Computed values

- Hf3TiMo2C4N2 in C2: DFT-r2SCAN mass density 10.52 g/cm^3, average nearest-neighbor distance ⟨dNN⟩ 2.167 Å, a 5.422 Å, unit cell dimension b 9.634 Å, lattice constant c 5.421 Å, angle β between the conventional lattice vectors a and c 108.4 degrees
- B-Ta2O5(001) surface, 10.7 Å thin film: r2SCAN-L (remark: doubtful: it includes the strain energy of another functional's geometry) surface energy σ 1.75 J m-2
- In2B25P27 in Imm2, closely spaced impurity pair: SevenNet-0 (machine-learned potential) energy change ΔE on forming the pair from isolated defects 0.130 eV
- Hg2Mg4SSe5 in Cm: DFT-r2SCAN hole eff. mass (directional harmonic avg.) 0.527 mₑ
- ordered Ta1.75Nb0.25Au in I4mm: PET-MAD-S 1.6 (machine-learned potential) bulk modulus B0 167 GPa
- Ta2Nb5 in R-3m: MACE-MPA-0 (machine-learned potential) lowest optical-branch frequency at the BZ center (negative for an imaginary mode) 86.33 1/cm
- KCaBrI2(010) surface in P21/m, 9.1 Å thin film: DFT-r2SCAN average nearest-neighbor distance ⟨dNN⟩ 2.965 Å, distance between the top and bottom atomic planes of the slab 8.292 Å, shortest interatomic distance 2.728 Å
- stannite Cu2HgSnSe4, Re replacing Sn, 1 in every 4 substituted: N12 (remark: doubtful: it includes the strain energy of another functional's geometry) energy of substitution 2.45 eV
- Ba2CuO3 in Immm, Sn substituting for Cu, 1 in 5: DFT-r2SCAN density of states within about 0.4 eV of the Fermi energy 0.141 states/eV per atom
- BaGe2 in Pnma, K replacing Ba (9-fold site), 1 in every 16 substituted: DFT-PBEsol energy of substitution 1.82 eV
- Y2LuScO6(11-20) surface in P-6m2, 5.4 Å thin film: DFT-HSE06 average nearest-neighbor distance ⟨dNN⟩ 2.083 Å, distance between the top and bottom atomic planes of the slab 3.683 Å, shortest interatomic distance 1.940 Å
- Cd2PbGeP4 in I-4: DFT-r2SCAN volume per atom 24.7 Å³/atom
- Au3Sn2(010) surface in Fdd2, 10.4 Å thin film: DFT (LDA) (remark: doubtful: it includes the strain energy of another functional's geometry) surface energy σ 0.65 J m-2
- Ti2Ni3CuAl2 in P3m1, Ag replacing Ni (next to 3 Al, 1 Cu, 3 Ni and 4 Ti), 1 in every 12 substituted: DFT-HSE06 density of states within about 0.4 eV of the Fermi energy 0.364 states/eV per atom
- Ag7Te3Se in Cm, neutral Ag monovacancy (site 5 of 5), supercell size: 33 atoms: DFT (LDA) density of states within about 0.4 eV of the Fermi energy 0.402 states/eV per atom
- Hf2Sn in I4/mcm: PET-OMAD-S (machine-learned potential) (remark: without LO-TO splitting) maximum zone-center phonon frequency (no LO-TO splitting) 251 1/cm
- Pd2Ge in I4/mmm, neutral Pd on the Ge site, supercell size: 24 atoms: DFT-HSE06 density of states within about 0.4 eV of the Fermi energy 0.272 states/eV per atom
- Hf2CoGe2 in P4/mbm: DFT-HSE06 density of states within about 0.2 eV of the Fermi energy 0.362 states/eV per atom
- ordered Zr0.5Ti0.5Se2 in P2/m, Ce replacing Zr, 1 in every 4 substituted: r2SCAN+D3(BJ) energy of substitution -0.08 eV
- La2Pd5PtGa in Cm: rMS-RPBEl computed electronic band gap 0.00 eV
- Hf3RuZn2 in P4/mmm, (110) surface, 9.1 Å film: DFT-HSE06 work function 4.40 eV
- Mg5Cd3S8 in P-4, neutral Cd-on-Mg antisite (site 4 of 4), 32-atom cell: WC computed maximum bandgap in the neighbourhood of the Fermi energy 2.302 eV, computed electronic gap between occupied and empty levels 2.302 eV
- Zr4CuAu3In4 in P-43m: DFT-r2SCAN strong-absorption edge at α = 10 × 10⁴ cm⁻¹ 0.999 eV, reflectivity R(λ = 589 nm) 52.76 %, refractive index at 589 nm 4.650, optical constant k at λ = 589 nm 2.729, refractive index at 193 nm 1.536, optical constant k at λ = 193 nm 2.314
- Ni2Se3(0001) surface in R-3c, 13.0 Å thin film: DFT-HSE06 computed electronic band gap 0.00 eV
- AcZn2PN4 in I-42m, neutral N monovacancy, supercell size: 32 atoms: DFT-PBEsol (remark: doubtful: the moment doesn't fit the electron count, so bands are partly filled on this k-mesh) total magnetic moment per cell 0.574 μ_B, maximum local spin moment 0.027 μ_B
- Sc4FeTe(001) surface in C2/c, 10.1 Å thin film: DFT-HSE06 work function 3.27 eV
- RbAgGaF6(100) surface in C2, 11.5 Å thin film: DFT-PBEsol (remark: doubtful: the gap is so narrow that the bands may be crossed or inverted) computed electronic band gap 0.06 eV
- LaIrAl2(001) surface in Cmcm, 14.6 Å thin film: vdW-DF-C09 (remark: doubtful: it includes the strain energy of another functional's geometry) surface energy σ 1.69 J m-2
- MgGeSn2O6 in R3, Bi replacing Sn (site 1 of 2), 1 in every 8 substituted: DFT-PBEsol energy of substitution 1.63 eV
- MgTlO6I in P312, neutral interstitial He, supercell size: 27 atoms, reference: pure elements: DFT-HSE06 (remark: doubtful: it includes the strain energy of another functional's geometry) formation enthalpy 0.80 eV
- Sn3PtS4Se4 in P3m1, neutral Sn on the Se site (site 4 of 4), supercell size: 48 atoms, reference: pure elements: rVV10 formation enthalpy 0.44 eV
- MgNb2S4(100) surface in Pnnm, 5.7 Å thin film: DFT-r2SCAN surface energy σ 1.21 J m-2